Relaxed structures from a DFT study of a C vacancy near the interface of nitrided SiO2 on the polar faces of 4H-SiC

They can include metastable forms and reference structures, such as a clean host or a free molecule. Learned potentials proposed many of the starting structures, and made any amorphous part.

A periodic cell (C82H3N13O62Si122, charge -2), relaxed in r2SCAN:
282
Lattice="11.0972 0 0 -0.4268 11.089 0 -0.4669 -0.38 26.8402" pbc="T T T"
C 7.981 0.69 0.542
C 2.023 2.047 0.712
C 3.283 7.274 0.692
C 0.204 7.934 0.682
C 10.125 2.928 0.796
C 6.335 6.502 0.755
N 5.001 1.363 0.918
C 1.21 5.043 0.856
N 8.369 8.77 0.88
N 5.401 9.55 0.86
N 2.445 10.235 0.932
N 10.539 10.957 0.891
N 7.09 3.593 0.966
N 4.191 4.267 0.964
N 9.242 5.808 0.995
Si 9.725 1.121 1.315
Si 5.023 7.838 1.287
Si 1.99 8.536 1.334
Si 10.04 9.274 1.299
Si 7.098 9.991 1.26
Si 1.573 0.31 1.366
Si 6.675 1.889 1.359
Si 3.756 2.573 1.37
Si 0.76 3.32 1.431
Si 8.771 4.122 1.438
Si 5.838 4.76 1.44
Si 2.941 5.497 1.425
Si 8.043 7.061 1.408
Si 4.134 10.743 1.367
Si -0.166 6.234 1.464
C 1.574 0.364 3.244
C 9.678 1.12 3.21
C 6.704 1.841 3.242
C 4.991 7.756 3.192
C 1.988 8.479 3.219
C 10.119 9.223 3.201
C 7.124 10.015 3.179
C 4.138 10.718 3.244
C 3.709 2.573 3.258
C 0.742 3.319 3.289
C 8.826 4.072 3.298
C 5.852 4.811 3.3
C 2.881 5.543 3.283
C -0.128 6.269 3.305
C 7.976 7.041 3.274
Si 6.271 0.124 3.888
Si 3.283 0.851 3.903
Si 0.295 1.589 3.893
Si 8.4 2.338 3.9
Si 5.42 3.073 3.911
Si 2.45 3.81 3.921
Si 10.543 4.544 3.93
Si 7.552 5.313 3.93
Si 4.579 6.047 3.91
Si 1.585 6.761 3.899
Si 9.687 7.523 3.909
Si 6.697 8.283 3.865
Si 3.708 8.99 3.865
Si 0.716 9.723 3.873
Si 8.832 10.473 3.851
C 8.832 10.468 5.747
C 6.269 0.12 5.779
C 3.285 0.851 5.789
C 0.294 1.59 5.772
C 8.401 2.336 5.786
C 5.424 3.076 5.793
C 2.446 3.811 5.796
C 10.544 4.549 5.802
C 7.552 5.311 5.803
C 4.578 6.047 5.787
C 1.581 6.754 5.764
C 9.686 7.522 5.786
C 6.695 8.27 5.762
C 3.71 8.983 5.754
C 0.722 9.716 5.753
Si 1.576 0.343 6.413
Si 9.685 1.097 6.404
Si 6.695 1.84 6.433
Si 3.719 2.575 6.432
Si 0.734 3.313 6.423
Si 8.827 4.069 6.419
Si 5.845 4.809 6.433
Si 2.872 5.545 6.419
Si -0.127 6.288 6.415
Si 7.977 7.039 6.426
Si 4.994 7.772 6.421
Si 2.002 8.477 6.392
Si 10.117 9.247 6.415
Si 7.126 9.987 6.415
Si 4.131 10.702 6.433
C 1.995 8.44 8.225
C 1.572 0.334 8.273
C 9.68 1.101 8.274
C 6.687 1.845 8.317
C 3.724 2.575 8.305
C 0.739 3.315 8.298
C 8.82 4.08 8.284
C 5.842 4.808 8.312
C 2.881 5.543 8.285
C -0.134 6.295 8.281
C 7.981 7.039 8.309
C 5 7.771 8.296
C 10.119 9.257 8.292
C 7.13 9.987 8.3
C 4.131 10.692 8.313
Si 7.979 0.623 8.947
Si 2.029 2.026 8.917
Si 10.092 2.832 8.877
Si 7.121 3.578 8.948
Si 1.169 5.086 8.895
Si 9.272 5.804 8.938
Si 8.421 8.77 8.949
Si -0.122 -0.11 8.952
Si 4.971 1.319 8.97
Si 4.135 4.308 8.961
Si 6.269 6.54 8.951
Si 3.287 7.277 8.958
Si 0.308 8.023 8.955
Si 5.423 9.486 8.967
Si 2.395 10.12 8.979
C 10.087 2.853 10.723
C 1.179 5.111 10.748
C -0.182 -0.067 10.844
C 7.972 0.648 10.841
C 2.039 1.982 10.781
C 7.132 3.588 10.84
C 9.298 5.827 10.833
C 6.291 6.538 10.842
C 3.299 7.35 10.825
C 0.34 8.105 10.831
C 8.434 8.784 10.84
C 4.946 1.303 10.866
C 4.133 4.325 10.867
C 5.488 9.472 10.857
Si 0.746 3.317 11.163
Si 2.132 9.127 11.346
Si 9.689 1.169 11.445
Si 8.873 4.089 11.438
Si 8.003 7.06 11.435
Si 6.667 1.851 11.457
Si 3.684 2.569 11.483
Si 5.859 4.823 11.477
Si 2.849 5.628 11.467
Si -0.064 6.36 11.463
Si 4.985 7.762 11.475
Si 10.148 9.292 11.464
Si 7.146 10.006 11.467
Si 1.534 0.259 11.612
Si 4.118 10.586 11.558
C 0.744 3.36 12.887
C 9.727 1.212 13.347
C 6.692 1.911 13.333
C 8.01 7.086 13.306
C 3.687 2.636 13.402
C 8.912 4.091 13.36
C 5.906 4.856 13.399
C 2.832 5.559 13.415
C -0.109 6.311 13.423
C 4.977 7.754 13.415
C 1.991 8.592 13.391
C 10.132 9.348 13.396
C 7.134 10.037 13.365
C 4.182 10.751 13.462
C 1.562 0.481 13.623
Si 0.36 1.895 13.945
Si 8.417 2.399 13.93
Si 2.219 3.794 13.891
Si -0.356 4.448 13.885
Si 7.665 5.362 13.921
Si 9.694 7.623 13.947
Si 6.281 0.188 13.986
Si 5.424 3.153 13.994
Si 4.554 6.005 14.043
Si 1.588 6.829 14.03
Si 6.705 8.289 13.97
Si 3.689 9.021 13.961
Si 8.829 10.587 13.952
Si 3.337 0.914 14.062
Si 0.739 9.787 14.104
C 0.73 3.401 15.206
O 7.946 5.481 15.547
H 6.722 8.27 15.455
O 8.416 2.244 15.582
O 3.539 8.932 15.607
O 8.598 10.783 15.602
N 6.353 0.45 15.743
O 3.665 1.009 15.697
O 4.552 5.707 15.698
N 9.522 7.799 15.676
N 5.397 3.134 15.767
N 1.627 6.825 15.854
N 0.746 9.46 15.874
Si 7.973 0.803 16.207
Si 5.098 1.496 16.316
H 0.712 3.404 16.296
Si 2.15 8.455 16.287
Si 8.993 6.347 16.423
Si 5.011 4.523 16.722
O 10.351 5.465 16.724
Si -0.608 8.789 16.716
Si 0.617 6.28 17.16
O 6.119 5.191 17.724
O 7.992 0.912 17.798
O 3.919 3.96 17.841
O 8.235 6.792 17.759
O 0.022 7.69 17.756
O 2.586 8.422 17.836
O 4.957 1.56 17.945
O 9.743 9.686 17.858
Si 6.885 6.365 18.512
O 1.168 5.67 18.601
O 5.971 7.695 18.69
O 0.304 0.651 18.829
Si 4.018 2.621 18.756
O 2.543 2 18.99
Si 10.019 10.48 19.223
Si 7.653 0.412 19.279
O 6.065 10.359 19.326
Si 2.483 8.86 19.36
O 2.096 10.431 19.408
Si 1.742 0.749 19.574
Si 5.555 8.858 19.732
O 9.031 -0.199 19.832
O 7.437 5.82 19.931
Si 0.69 6.391 20.006
O 3.967 8.797 19.998
O 10.146 6.232 20.123
O 1.454 7.844 20.117
O 7.411 1.751 20.157
O 4.635 2.852 20.231
O -0.368 9.811 20.564
Si 8.806 5.539 20.744
O 8.929 3.91 20.883
O 6.244 8.458 21.137
O 1.413 0.879 21.176
Si 7.926 2.72 21.356
O 1.189 5.653 21.376
Si 5.133 2.625 21.743
Si 0.215 10.679 21.825
O 6.556 3.385 21.936
O 5.434 1.075 22.143
O 8.564 6.162 22.21
O 7.592 10.435 22.174
O 8.668 1.842 22.505
Si 6.604 9.21 22.502
O 10.53 0.035 22.78
O 3.988 3.112 22.761
O 1.271 9.91 22.788
Si 8.977 0.331 23.009
Si 1.285 5.78 22.978
O 5.298 9.809 23.237
O 2.332 6.923 23.436
Si 5.279 0.241 23.523
O 1.831 4.372 23.53
Si 7.722 6.614 23.488
O 7.325 8.168 23.462
O 6.391 5.707 23.658
O -0.108 6.114 23.719
O 3.72 0.233 23.866
Si 3.177 3.66 24.036
Si 2.038 10.361 24.15
O 8.629 0.01 24.575
O 4.582 7.315 24.669
O 6.146 0.863 24.763
O 4.192 4.682 24.773
Si 5.291 5.862 24.824
O 8.632 6.527 24.8
Si 2.985 7.521 24.782
O 2.576 9.059 24.917
O 1.503 0.13 25.113
O 2.634 2.535 25.062
Si 10.122 6.039 25.088
O -0.06 2.15 25.203
O 8.264 2.361 25.344
O 9.974 4.456 25.444
Si 7.6 0.857 25.52
Si 1.417 1.647 25.685
Si 9.728 2.901 25.825
O 2.527 6.697 26.107
O -0.291 7.134 26.105
O 6.122 5.864 26.198
H 0.789 4.667 26.606

A periodic cell (C82H3N13O62Si122, charge +2), relaxed in HSE06:
282
Lattice="11.0972 0 0 -0.4268 11.089 0 -0.4669 -0.38 26.8402" pbc="T T T"
C 7.992 0.7 0.561
C 2.033 2.06 0.731
C 3.289 7.29 0.701
C 0.206 7.944 0.691
C 10.133 2.938 0.82
C 6.341 6.515 0.761
C 1.218 5.058 0.887
N 8.376 8.787 0.913
N 5.409 9.567 0.894
N 10.547 10.969 0.923
N 5.01 1.377 0.952
N 7.099 3.606 1
N 4.197 4.284 1.001
N 9.25 5.822 1.037
N 2.454 10.249 0.969
Si 9.732 1.134 1.318
Si 5.03 7.853 1.289
Si 1.993 8.549 1.338
Si 10.049 9.287 1.304
Si 7.107 10.009 1.264
Si 1.58 0.325 1.366
Si 6.687 1.901 1.362
Si 3.762 2.588 1.373
Si 0.768 3.33 1.436
Si 8.779 4.134 1.445
Si 5.846 4.778 1.448
Si 2.949 5.516 1.436
Si 8.049 7.075 1.414
Si 4.143 10.758 1.373
Si -0.158 6.248 1.478
C 9.686 1.132 3.231
C 4.996 7.772 3.212
C 1.994 8.496 3.244
C 10.127 9.237 3.225
C 7.132 10.028 3.201
C 1.58 0.378 3.266
C 6.714 1.856 3.26
C 3.716 2.592 3.276
C 0.749 3.333 3.31
C 8.834 4.086 3.318
C 5.859 4.828 3.319
C 2.885 5.564 3.311
C -0.118 6.287 3.336
C 7.98 7.056 3.295
C 4.145 10.733 3.268
Si 8.84 10.486 3.847
Si 6.281 0.14 3.878
Si 3.289 0.871 3.888
Si 0.301 1.605 3.885
Si 8.411 2.352 3.895
Si 5.43 3.09 3.901
Si 2.456 3.829 3.916
Si 10.55 4.559 3.927
Si 7.56 5.328 3.926
Si 4.587 6.062 3.908
Si 1.593 6.785 3.907
Si 9.69 7.537 3.908
Si 6.701 8.297 3.861
Si 3.713 9.003 3.858
Si 0.722 9.737 3.868
C 6.282 0.139 5.792
C 3.292 0.875 5.795
C 0.301 1.608 5.79
C 8.416 2.349 5.795
C 5.436 3.093 5.798
C 2.45 3.835 5.807
C 10.552 4.567 5.814
C 7.56 5.324 5.813
C 4.583 6.063 5.802
C 1.589 6.789 5.81
C 9.689 7.536 5.802
C 6.697 8.282 5.778
C 3.714 9.003 5.779
C 0.727 9.736 5.78
C 8.838 10.479 5.763
Si 1.582 0.373 6.365
Si 9.689 1.107 6.39
Si 6.711 1.863 6.411
Si 3.732 2.606 6.403
Si 0.739 3.337 6.405
Si 8.835 4.084 6.403
Si 5.856 4.824 6.416
Si 2.881 5.562 6.409
Si -0.13 6.302 6.404
Si 7.98 7.048 6.413
Si 5.001 7.78 6.408
Si 2.009 8.511 6.387
Si 10.114 9.256 6.402
Si 7.132 9.995 6.399
Si 4.148 10.73 6.374
C 1.584 0.37 8.29
C 9.694 1.101 8.279
C 6.71 1.863 8.31
C 3.736 2.607 8.293
C 0.74 3.335 8.299
C 8.83 4.089 8.283
C 5.85 4.822 8.313
C 2.88 5.565 8.298
C -0.131 6.309 8.29
C 7.983 7.045 8.315
C 4.995 7.777 8.311
C 2.006 8.507 8.337
C 10.119 9.26 8.309
C 7.127 9.994 8.304
C 4.153 10.732 8.318
Si 2.441 10.238 8.758
Si -0.124 -0.111 8.926
Si 7.989 0.628 8.928
Si 5.004 1.384 8.926
Si 2.042 2.091 8.88
Si 10.092 2.838 8.861
Si 7.134 3.596 8.931
Si 4.15 4.333 8.943
Si 1.166 5.097 8.884
Si 9.268 5.804 8.928
Si 6.277 6.544 8.94
Si 3.3 7.272 8.944
Si 0.278 8.019 8.938
Si 8.409 8.769 8.934
Si 5.43 9.484 8.933
C 2.063 2.051 10.748
C 10.084 2.832 10.713
C 1.168 5.107 10.75
C -0.087 -0.111 10.838
C 7.991 0.63 10.829
C 4.98 1.368 10.825
C 7.136 3.598 10.829
C 9.272 5.804 10.834
C 6.272 6.547 10.839
C 8.407 8.781 10.831
C 5.389 9.48 10.837
C 4.147 4.336 10.856
C 3.282 7.287 10.855
C 0.275 8.03 10.85
Si 0.722 3.337 11.143
Si 9.705 1.153 11.444
Si 6.712 1.879 11.445
Si 8.863 4.064 11.441
Si 7.988 7.047 11.439
Si 3.709 2.615 11.475
Si 5.868 4.824 11.486
Si 2.838 5.528 11.503
Si -0.128 6.258 11.5
Si 4.994 7.744 11.507
Si 1.947 8.367 11.537
Si 10.102 9.279 11.49
Si 7.122 10.005 11.461
Si 4.216 10.759 11.49
Si 1.519 0.476 11.569
C 0.733 3.327 12.866
C 9.724 1.169 13.335
C 6.678 1.886 13.304
C 7.995 7.06 13.298
C 7.098 10.009 13.337
C 4.115 10.71 13.338
C 3.686 2.616 13.371
C 8.901 4.048 13.355
C 5.905 4.832 13.394
C 2.821 5.503 13.429
C -0.13 6.252 13.441
C 4.965 7.719 13.416
C 1.963 8.496 13.364
C 10.104 9.313 13.384
C 1.593 0.41 13.492
Si 0.341 1.851 13.9
Si 8.401 2.358 13.932
Si 2.207 3.735 13.89
Si -0.38 4.382 13.901
Si 7.665 5.333 13.93
Si 3.684 8.974 13.933
Si 6.26 0.17 13.951
Si 3.335 0.903 14.013
Si 5.423 3.133 14.005
Si 9.668 7.582 13.968
Si 6.699 8.261 13.977
Si 8.791 10.554 13.953
Si 4.553 5.954 14.069
Si 1.559 6.714 14.107
Si 0.7 9.736 14.08
C 0.734 3.299 15.183
O 7.967 5.458 15.532
H 6.707 8.26 15.455
O 3.467 8.951 15.54
O 3.638 0.968 15.621
O 8.382 2.184 15.561
O 8.535 10.739 15.575
N 6.287 0.414 15.679
O 4.541 5.666 15.695
N 9.499 7.786 15.667
N 5.371 3.106 15.752
N 0.731 9.427 15.803
N 1.635 6.802 15.862
Si 7.91 0.753 16.203
Si 5.05 1.473 16.303
H 0.717 3.263 16.27
Si 2.124 8.445 16.306
Si 8.99 6.326 16.44
O 10.369 5.454 16.675
Si -0.628 8.785 16.704
Si 5.016 4.499 16.753
Si 0.61 6.26 17.192
O 6.134 5.188 17.7
O 8.223 6.78 17.748
O 0.034 7.693 17.707
O 7.888 0.867 17.771
O 3.928 3.928 17.842
O 2.586 8.445 17.819
O 9.784 9.713 17.821
O 4.895 1.519 17.907
Si 6.881 6.354 18.539
O 1.156 5.661 18.606
O 5.963 7.675 18.701
O 0.279 0.665 18.829
Si 3.992 2.586 18.772
O 2.51 1.989 18.955
Si 10.016 10.484 19.227
Si 7.612 0.376 19.284
O 6.018 10.336 19.315
Si 2.463 8.862 19.368
O 2.067 10.426 19.374
Si 1.718 0.747 19.577
O 8.993 -0.262 19.766
Si 5.532 8.838 19.75
O 7.453 5.803 19.93
Si 0.684 6.373 20.04
O 3.942 8.771 19.985
O 7.415 1.723 20.14
O 10.148 6.2 20.118
O 1.421 7.837 20.075
O 4.62 2.785 20.23
O -0.375 9.832 20.565
Si 8.813 5.503 20.758
O 8.929 3.877 20.855
O 1.42 0.877 21.172
O 6.216 8.462 21.151
Si 7.918 2.702 21.342
O 1.201 5.666 21.401
Si 5.131 2.611 21.754
Si 0.211 10.693 21.838
O 6.547 3.383 21.891
O 5.444 1.075 22.178
O 8.576 6.112 22.224
O 7.617 10.417 22.16
O 8.64 1.834 22.504
Si 6.62 9.207 22.51
O 10.53 0.066 22.779
O 3.995 3.121 22.762
O 1.263 9.927 22.804
Si 8.973 0.331 23.005
Si 1.302 5.776 23.006
O 5.34 9.816 23.273
O 7.355 8.152 23.439
O 1.842 4.365 23.54
Si 7.738 6.601 23.493
O 2.352 6.912 23.462
Si 5.291 0.236 23.552
O 6.403 5.707 23.686
O -0.084 6.114 23.754
O 3.732 0.211 23.89
Si 3.193 3.664 24.041
Si 2.038 10.36 24.165
O 8.622 0.016 24.572
O 4.588 7.319 24.716
O 6.141 0.869 24.801
O 4.2 4.685 24.789
Si 5.297 5.864 24.838
O 8.645 6.531 24.81
Si 2.992 7.524 24.8
O 2.554 9.053 24.939
O 1.518 0.138 25.142
O 2.655 2.545 25.083
Si 10.13 6.048 25.104
O -0.045 2.168 25.234
O 8.278 2.366 25.374
Si 7.606 0.867 25.515
O 9.985 4.474 25.499
Si 1.434 1.659 25.684
Si 9.741 2.914 25.835
O 2.535 6.715 26.144
O -0.296 7.137 26.146
O 6.116 5.863 26.228
H 0.788 4.683 26.638

A periodic cell (C82H3N13O62Si122, charge +1, net moment 1 μB), relaxed in HSE06:
282
Lattice="11.0972 0 0 -0.4268 11.089 0 -0.4669 -0.38 26.8402" pbc="T T T"
C 8.002 0.705 0.559
C 2.043 2.064 0.731
C 3.3 7.295 0.703
C 0.217 7.948 0.694
C 10.143 2.942 0.82
C 6.35 6.521 0.762
N 5.021 1.383 0.949
C 1.228 5.062 0.887
N 8.389 8.789 0.909
N 5.42 9.571 0.89
N 10.558 10.973 0.921
N 7.11 3.614 0.995
N 4.208 4.289 0.998
N 9.262 5.827 1.034
N 2.464 10.253 0.964
Si 9.743 1.137 1.322
Si 5.04 7.858 1.295
Si 2.005 8.553 1.342
Si 10.06 9.29 1.309
Si 7.119 10.011 1.266
Si 1.591 0.328 1.372
Si 6.697 1.908 1.363
Si 3.773 2.594 1.378
Si 0.779 3.335 1.441
Si 8.79 4.14 1.45
Si 2.959 5.521 1.441
Si 8.06 7.08 1.416
Si 4.153 10.763 1.377
Si 5.857 4.783 1.451
Si -0.147 6.253 1.484
C 9.699 1.137 3.229
C 5.007 7.777 3.211
C 2.005 8.501 3.242
C 10.141 9.241 3.224
C 7.146 10.032 3.195
C 1.592 0.382 3.264
C 6.727 1.864 3.254
C 3.727 2.598 3.275
C 0.76 3.337 3.311
C 8.847 4.092 3.318
C 5.87 4.833 3.318
C 2.895 5.57 3.311
C -0.106 6.292 3.337
C 7.992 7.061 3.293
C 4.158 10.738 3.264
Si 8.854 10.49 3.85
Si 6.298 0.147 3.873
Si 3.301 0.876 3.894
Si 0.315 1.608 3.893
Si 8.424 2.357 3.897
Si 5.441 3.094 3.904
Si 2.467 3.835 3.922
Si 10.563 4.564 3.934
Si 7.571 5.333 3.93
Si 4.597 6.068 3.913
Si 1.605 6.793 3.917
Si 9.702 7.542 3.913
Si 6.712 8.302 3.864
Si 3.724 9.009 3.864
Si 0.736 9.742 3.878
C 6.305 0.146 5.77
C 3.306 0.88 5.79
C 0.318 1.61 5.792
C 8.432 2.356 5.792
C 5.446 3.097 5.796
C 2.461 3.842 5.81
C 10.566 4.573 5.817
C 7.571 5.328 5.813
C 4.592 6.067 5.802
C 1.602 6.8 5.813
C 9.7 7.54 5.803
C 6.708 8.286 5.776
C 3.727 9.009 5.774
C 0.741 9.741 5.782
C 8.854 10.483 5.759
Si 1.601 0.372 6.391
Si 9.706 1.111 6.393
Si 6.726 1.866 6.407
Si 3.74 2.608 6.408
Si 0.752 3.338 6.415
Si 8.848 4.089 6.407
Si 5.864 4.828 6.42
Si 2.889 5.571 6.419
Si -0.115 6.31 6.414
Si 7.99 7.053 6.418
Si 5.007 7.787 6.411
Si 2.024 8.525 6.415
Si 10.13 9.261 6.409
Si 7.147 10.002 6.396
Si 4.173 10.739 6.37
C 1.609 0.363 8.294
C 9.71 1.102 8.278
C 6.728 1.872 8.301
C 3.741 2.611 8.294
C 0.752 3.335 8.307
C 8.841 4.094 8.284
C 5.855 4.826 8.313
C 2.886 5.575 8.306
C -0.119 6.318 8.296
C 7.989 7.048 8.315
C 5 7.782 8.309
C 2.024 8.528 8.34
C 10.132 9.263 8.31
C 7.148 9.998 8.295
C 4.204 10.748 8.258
Si -0.099 -0.11 8.934
Si 8.001 0.632 8.924
Si 5.02 1.385 8.909
Si 2.05 2.073 8.897
Si 10.102 2.839 8.864
Si 7.142 3.602 8.93
Si 4.15 4.337 8.947
Si 1.172 5.098 8.893
Si 9.276 5.81 8.932
Si 6.277 6.55 8.941
Si 0.301 8.032 8.948
Si 8.421 8.773 8.934
Si 5.445 9.496 8.915
Si 2.522 10.263 8.865
Si 3.296 7.293 8.959
C 10.08 2.829 10.715
C -0.111 -0.116 10.842
C 7.984 0.633 10.823
C 4.976 1.373 10.807
C 2.055 2.003 10.767
C 7.13 3.599 10.825
C 1.162 5.096 10.757
C 9.265 5.802 10.836
C 6.258 6.549 10.84
C 8.395 8.778 10.83
C 5.39 9.483 10.819
C 4.132 4.341 10.859
C 3.252 7.326 10.872
C 0.259 8.025 10.859
Si 0.725 3.312 11.149
Si 9.7 1.146 11.44
Si 6.698 1.876 11.43
Si 8.858 4.062 11.438
Si 7.976 7.046 11.437
Si 7.107 10.006 11.446
Si 4.143 10.739 11.398
Si 3.695 2.605 11.468
Si 5.856 4.824 11.48
Si 2.825 5.551 11.505
Si -0.131 6.26 11.5
Si 4.975 7.757 11.499
Si 10.088 9.274 11.488
Si 1.524 0.373 11.606
Si 1.908 8.464 11.569
C 0.719 3.32 12.872
C 9.707 1.167 13.334
C 6.659 1.884 13.292
C 7.981 7.058 13.3
C 7.08 10.009 13.324
C 4.077 10.703 13.291
C 3.67 2.612 13.369
C 8.886 4.045 13.353
C 5.891 4.831 13.392
C 2.808 5.503 13.434
C -0.145 6.248 13.446
C 4.949 7.723 13.415
C 1.935 8.477 13.41
C 10.089 9.31 13.392
C 1.555 0.416 13.542
Si 6.225 0.164 13.915
Si 0.325 1.849 13.914
Si 8.382 2.353 13.921
Si 2.193 3.734 13.889
Si -0.393 4.38 13.898
Si 7.65 5.33 13.926
Si 3.66 8.976 13.931
Si 8.774 10.552 13.944
Si 3.309 0.894 14.002
Si 5.405 3.129 13.992
Si 9.656 7.578 13.968
Si 6.682 8.264 13.968
Si 4.539 5.957 14.062
Si 1.544 6.712 14.114
Si 0.683 9.736 14.105
C 0.713 3.311 15.188
H 6.698 8.272 15.447
O 7.952 5.45 15.532
O 3.46 8.955 15.548
O 3.625 0.958 15.613
O 8.356 2.176 15.554
O 8.514 10.728 15.57
N 6.263 0.403 15.654
N 5.357 3.101 15.746
O 4.539 5.668 15.695
N 9.491 7.772 15.674
N 0.714 9.419 15.832
N 1.619 6.789 15.877
Si 7.883 0.741 16.18
Si 5.035 1.464 16.284
H 0.694 3.287 16.275
Si 2.115 8.435 16.304
Si 8.978 6.314 16.439
Si 5.005 4.492 16.742
O 10.351 5.441 16.698
Si 10.457 8.767 16.715
Si 0.596 6.25 17.198
O 6.118 5.175 17.707
O 0.013 7.676 17.73
O 7.859 0.852 17.753
O 3.918 3.923 17.837
O 8.208 6.768 17.75
O 2.576 8.428 17.823
O 9.758 9.693 17.833
O 4.885 1.509 17.894
Si 6.868 6.343 18.535
O 1.147 5.651 18.616
O 5.95 7.665 18.707
O 0.271 0.653 18.819
Si 3.984 2.576 18.755
O 2.501 1.98 18.942
Si 10.001 10.48 19.223
Si 7.597 0.375 19.268
O 6.01 10.328 19.321
Si 2.453 8.853 19.364
O 2.058 10.417 19.374
Si 1.71 0.739 19.564
O 8.984 -0.242 19.764
Si 5.521 8.83 19.752
O 7.439 5.8 19.933
Si 0.674 6.37 20.039
O 3.931 8.766 19.99
O 7.395 1.724 20.123
O 10.138 6.198 20.124
O 1.412 7.834 20.084
O 4.604 2.769 20.221
O -0.391 9.834 20.568
O 8.918 3.872 20.847
Si 8.802 5.499 20.755
O 1.412 0.879 21.16
O 6.203 8.456 21.156
Si 7.902 2.698 21.327
O 1.19 5.662 21.403
Si 5.119 2.607 21.742
Si 0.204 10.699 21.833
O 6.534 3.385 21.875
O 5.444 1.076 22.177
O 8.571 6.101 22.225
O 7.626 10.401 22.155
O 8.619 1.827 22.49
Si 6.619 9.201 22.511
O 10.527 0.081 22.776
O 3.986 3.121 22.753
O 1.259 9.937 22.8
Si 8.966 0.329 22.998
Si 1.297 5.777 23.007
O 5.347 9.821 23.279
O 7.35 8.143 23.438
O 1.839 4.366 23.541
Si 7.739 6.593 23.496
O 2.348 6.912 23.46
Si 5.294 0.241 23.555
O 6.406 5.697 23.688
O -0.087 6.118 23.756
O 3.735 0.213 23.886
Si 3.191 3.664 24.037
Si 2.038 10.364 24.161
O 8.616 0.015 24.564
O 4.59 7.318 24.694
O 6.145 0.877 24.8
O 4.201 4.684 24.781
Si 5.297 5.864 24.837
O 8.647 6.531 24.811
Si 2.995 7.525 24.796
O 2.557 9.054 24.926
O 1.521 0.141 25.139
O 2.659 2.543 25.076
Si 10.133 6.051 25.111
O -0.037 2.17 25.233
O 8.29 2.365 25.369
Si 7.612 0.87 25.518
O 9.991 4.475 25.495
Si 1.44 1.66 25.69
Si 9.749 2.915 25.84
O 2.548 6.72 26.143
O -0.289 7.141 26.145
O 6.113 5.872 26.226
H 0.798 4.688 26.638
